Computed values

With HSE06, we obtain for a Cd substitutional on Si in 4H-SiC (space group P6_3mc, no. 186) (site 2b, first coordination shell 4 × C, average site–C distance 1.89 Å) a most positive stable charge state of 1 e and a lower end of the stable charge-state range of -2 e.

Calculations on C on Si's site next to interstitial Cu in α-quartz SiO2 (space group P3221) (charge +2, spin 1/2, about C1 symmetry, nucleus: O with 2 Si at 1.67 to 1.68 Å and 1 Cu at 1.94 Å, 1.94 Å from the atom with the most spin) with DD-PBE0 on HSE06 geometries yield an isotropic ¹⁷O HFCC of -18.2 MHz, an anisotropic ¹⁷O hyperfine coupling constant b (A∥ = a + 2b) of -4.28 MHz, a ¹⁷O quadrupolar coupling constant CQ of 5.08 MHz and a N↑ − N↓ in the atom's Voronoi cell of 0.017 electrons.

Calculations on Ag5Pb2O6 (space group P-31m) (r2SCAN structure) with r²SCAN yield a Sharvin conductance per unit area through the (0001) plane of 0.124 ×10¹⁵ S/m², a Sharvin conductance per unit area through the (10-10) plane of 0.170 ×10¹⁵ S/m², a Sharvin conductance per unit area through the (11-20) plane of 0.169 ×10¹⁵ S/m² and a Sharvin conductance per unit area through the (10-11) plane of 0.145 ×10¹⁵ S/m².

With r²SCAN, we obtain for an O atom (bonded to 1 In and 3 Zn; 3.94 Å from the defect) at an O vacancy holding two H (charge +2; as one H on metal and a hydroxyl; the missing O was bonded to 2 In and 2 Zn; nearest metals Zn at 1.8 Å, Zn at 2.3 Å, In at 2.5 Å, In at 2.6 Å and Zn at 2.8 Å) in amorphous In-Zn oxide (In:Zn = 1:3) (remark: not checked against measurements; a learned potential made the glass; without the cell's charged background, about 0.2 eV higher per unit of positive charge; with the core hole its sign may differ) an O 1s XPS binding energy shift (initial-state approximation) referenced to the mean of all O sites in the defect-free film of -0.09 eV and an initial-state chemical shift of the O 1s XPS binding energy from the same atom's defect-free value of 0.13 eV.

Calculations on the decomposition of surface-bound Al(CH3CH(CH2)CH3)(C5H5) into adsorbed Al(CH3CH(CH2)CH3) and cyclopentadienyl fragments on the (110) face of CoAl terminated by aluminum and cobalt with r²SCAN+rVV10//rev-vdW-DF2 (remark: the same calculation in rev-vdW-DF2 missed its lab check; the program warned about an electronic state; the slab's lower magnetic state isn't used) yield a forward barrier Ea,fwd, referenced to the adsorbed reactant of 0.53 eV.

With r²SCAN+rVV10 on r²SCAN geometries, we obtain for cleavage on the (001) plane of TiAl (space group P4/mmm) (L10 structure, cut between atomic planes 2.03 Å apart, with Ti outermost on one side and Al on the other) (remark: not checked against measurements; r2SCAN probably overstates the clean faces' magnetism) a work of cleavage into two relaxed (1×1) surfaces of 4.85 J/m2, a rigid W_sep (both faces together, unrelaxed) of 4.95 J/m2 and an ideal cleavage strength (rigid separation, estimated at the opening where the r2SCAN stress peaks) of 25.7 GPa.

Calculations on the gas-phase dissociative ionization e⁻ + AlCl2(OPh) → AlCl(OPh) + Cl⁺ + 2 e⁻ with B2GP-PLYP-D3(BJ)//ωB97X-D3(BJ) (remark: not checked against measurements) yield a thermodynamic threshold (T = 0 K) of 17.83 eV.

With B2GP-PLYP-D3(BJ)//ωB97X-D3(BJ), we obtain for the gas-phase ion-pair formation e⁻ + AlH(OEt) → AlH⁻ + OEt⁺ (rearranged) + e⁻ (remark: not checked against measurements) a thermodynamic threshold (T = 0 K) of 9.67 eV.